First-principles data

CsSrBi [P4/nmm] (at 1 GPa) was studied in r²SCAN, where its me* equals 0.20 m_e.